Simulation summary

gas-phase ion-pair formation e⁻ + HfMe2 → HfMe⁺ + CH3⁻ + e⁻ by PBE0-D3(BJ)//ωB97X-D3(BJ) (remark: not checked against measurements; the spin-orbit correction may lower a closed shell slightly too much) → thermodynamic energy threshold E_thr at 0 K 9.48 eV
gas-phase dissociative electron attachment e⁻ + AlH2(NMe2) → AlH(NMe2) + H⁻ by ωB97M-V//ωB97X-D3(BJ) (remark: not checked against measurements) → thermodynamic energy threshold E_thr at 0 K 2.97 eV
gas-phase ion-pair formation e⁻ + GaBr3(NHMe2) → GaBr3⁻ + HNMe2⁺ + e⁻ by PBE0-D3(BJ)//ωB97X-D3(BJ) (remark: not checked against measurements) → thermodynamic energy threshold E_thr at 0 K 7.51 eV
gas-phase EI fragmentation pathway TiF2(NH3) + e⁻ → [TiF2]⁺ + NH3 + 2e⁻ by B2GP-PLYP-D3(BJ)//ωB97X-D3(BJ) (remark: not checked against measurements) → thermodynamic energy threshold E_thr at 0 K 9.10 eV
the gas-phase dissociative ionization e⁻ + WFCl2 → WCl2 + F⁺ + 2 e⁻ by CCSD(T)//ωB97X-D3(BJ) (remark: not checked against measurements; a ground state's spin is unsure) → thermodynamic energy threshold E_thr at 0 K 23.01 eV
gas-phase dissociative electron attachment e⁻ + AuMe(NH3) → AuMe⁻ + NH3 by ωB97M-V//ωB97X-D3(BJ) (remark: not checked against measurements) → thermodynamic energy threshold E_thr at 0 K 0.70 eV
the gas-phase dissociative ionization e⁻ + Co(CO)2(NO)(PH3) → Co(CO)2(PH3)⁺ + NO + 2 e⁻ by B2GP-PLYP-D3(BJ)//ωB97X-D3(BJ) (remark: not checked against measurements) → thermodynamic energy threshold E_thr at 0 K 8.19 eV
I⁺ fragment ion production via e⁻ + GeFI2 → GeFI + I⁺ + 2e⁻ in the gas phase by B2GP-PLYP-D3(BJ)//ωB97X-D3(BJ) (remark: not checked against measurements) → thermodynamic energy threshold E_thr at 0 K 11.16 eV
the gas-phase dissociative ionization e⁻ + ZrCl2 → ZrCl + Cl⁺ + 2 e⁻ by PBE0-D3(BJ)//ωB97X-D3(BJ) (remark: not checked against measurements; a ground state's spin is unsure) → thermodynamic energy threshold E_thr at 0 K 18.24 eV
the gas-phase dissociative electron attachment e⁻ + Ta(NEtMe)3 → Ta(NEtMe)2 + NEtMe⁻ by PBE0-D3(BJ)//ωB97X-D3(BJ) (remark: not checked against measurements) → thermodynamic energy threshold E_thr at 0 K 3.04 eV
gas-phase dissociative ionization e⁻ + Htfac → CF3C(OH)CHCO⁺ + CH3 + 2 e⁻, parent molecule: trifluoroacetylacetone (enol) by ωB97M-V//ωB97X-D3(BJ) → thermodynamic energy threshold E_thr at 0 K 10.69 eV
dissociative electron attachment to gas-phase Ir(CO)3(NO) producing Ir(CO)3⁻ and NO by ωB97M-V//ωB97X-D3(BJ) (remark: not checked against measurements) → thermodynamic energy threshold E_thr at 0 K -0.70 eV
Br⁺ fragment ion production via e⁻ + RuO2Br → RuO2 + Br⁺ + 2e⁻ in the gas phase by CCSD(T)//ωB97X-D3(BJ) (remark: not checked against measurements; some of this molecule's thresholds have a large triples correction) → thermodynamic energy threshold E_thr at 0 K 14.49 eV
dissociative electron capture by gaseous GeH2 to give GeH⁻ and atomic hydrogen by CCSD(T)//ωB97X-D3(BJ) (remark: not checked against measurements) → thermodynamic energy threshold E_thr at 0 K 1.77 eV
the gas-phase dissociative electron attachment e⁻ + BF(OH) → B(OH) + F⁻ by ωB97M-V//ωB97X-D3(BJ) (remark: not checked against measurements) → thermodynamic energy threshold E_thr at 0 K 1.61 eV
gas-phase dissociative ionization e⁻ + TaEtCl4 → TaEtCl3⁺ (rearranged) + Cl + 2 e⁻ by B2GP-PLYP-D3(BJ)//ωB97X-D3(BJ) (remark: not checked against measurements) → thermodynamic energy threshold E_thr at 0 K 10.53 eV
Cl⁻ formation from gaseous NCl3 by electron-induced ion-pair dissociation, leaving NCl2⁺ by r2SCAN-D4//ωB97X-D3(BJ) (remark: not checked against measurements) → thermodynamic energy threshold E_thr at 0 K 7.78 eV
gas-phase dissociative ionization e⁻ + Al(allyl)Me2 → AlMe2 + allyl⁺ + 2 e⁻ by B2GP-PLYP-D3(BJ)//ωB97X-D3(BJ) (remark: not checked against measurements) → thermodynamic energy threshold E_thr at 0 K 10.86 eV
dissociative electron capture by gaseous CH2CHO to give CHCHO⁻ and atomic hydrogen, parent molecule: vinoxy radical by B2GP-PLYP-D3(BJ)//ωB97X-D3(BJ) (remark: not checked against measurements) → thermodynamic energy threshold E_thr at 0 K 2.86 eV
Br⁺ fragment ion production via e⁻ + SbBr2 → SbBr + Br⁺ + 2e⁻ in the gas phase by r2SCAN-D4//ωB97X-D3(BJ) (remark: not checked against measurements) → thermodynamic energy threshold E_thr at 0 K 14.56 eV
the gas-phase dissociative electron attachment e⁻ + Rh(OMe)2 → Rh(OMe) + OCH3⁻ by CCSD(T)//ωB97X-D3(BJ) (remark: not checked against measurements) → thermodynamic energy threshold E_thr at 0 K 1.76 eV
gas-phase dissociative electron attachment e⁻ + SiF3(NMe2) → SiF3 + NMe2⁻ by r2SCAN-D4//ωB97X-D3(BJ) (remark: not checked against measurements) → thermodynamic energy threshold E_thr at 0 K 3.77 eV
gas-phase dissociative electron attachment e⁻ + Zr(SiH3)(OMe)3 → Zr(OMe)3⁻ + SiH3 by B2GP-PLYP-D3(BJ)//ωB97X-D3(BJ) (remark: not checked against measurements) → thermodynamic energy threshold E_thr at 0 K 2.40 eV
the gas-phase ion-pair formation e⁻ + InMe2(vinyl) → InMe(vinyl)⁺ + CH3⁻ + e⁻ by PBE0-D3(BJ)//ωB97X-D3(BJ) (remark: not checked against measurements) → thermodynamic energy threshold E_thr at 0 K 8.57 eV
gas-phase dissociative electron attachment e⁻ + Ga(allyl)Me → Ga(allyl)⁻ (rearranged) + CH3 by ωB97M-V//ωB97X-D3(BJ) (remark: not checked against measurements) → thermodynamic energy threshold E_thr at 0 K 1.21 eV
the gas-phase dissociative electron attachment e⁻ + LaHCl2 → LaHCl + Cl⁻ by r2SCAN-D4//ωB97X-D3(BJ) (remark: not checked against measurements) → thermodynamic energy threshold E_thr at 0 K 1.71 eV
gas-phase negative-ion formation process LiCl + e⁻ → Cl + Li⁻ by ωB97M-V//ωB97X-D3(BJ) (remark: not checked against measurements) → thermodynamic energy threshold E_thr at 0 K 4.37 eV
dissociative electron capture by Ga(SiH3)3 in the gas phase giving Ga(SiH3)2 + SiH3⁻ by PBE0-D3(BJ)//ωB97X-D3(BJ) (remark: not checked against measurements) → thermodynamic energy threshold E_thr at 0 K 1.44 eV
gas-phase ion-pair formation e⁻ + AlF3(NHMe2) → AlF3⁻ + HNMe2⁺ + e⁻ by r2SCAN-D4//ωB97X-D3(BJ) (remark: not checked against measurements) → thermodynamic energy threshold E_thr at 0 K 8.83 eV
the gas-phase dissociative electron attachment e⁻ + ZrHCl3 → ZrCl3 + H⁻ by PBE0-D3(BJ)//ωB97X-D3(BJ) (remark: not checked against measurements) → thermodynamic energy threshold E_thr at 0 K 2.21 eV
W(NH2)2⁺ + O + 2e⁻ channel in electron ionization of gaseous WO(NH2)2 by CCSD(T)//ωB97X-D3(BJ) (remark: not checked against measurements; some of this molecule's thresholds have a large triples correction) → thermodynamic energy threshold E_thr at 0 K 14.64 eV
dissociative electron capture by SnCl2(OH) in the gas phase giving SnCl2 + OH⁻ by B2GP-PLYP-D3(BJ)//ωB97X-D3(BJ) (remark: not checked against measurements) → thermodynamic energy threshold E_thr at 0 K 0.03 eV